Compound	Functional	Shortest adsorbate-to-substrate C–Ni bond distance [Å]	Longest C-H bond length in the adsorbate [Å]	Maximum C–C bond distance in the adsorbate [Å]	C–O bond length in the adsorbate [Å]	O–H bond length in the adsorbate [Å]
Ni(111) with adsorbed CH<sub>2</sub>C(CH<sub>2</sub>)OH	rev-vdW-DF2	1.98	1.13	1.46	1.36	0.98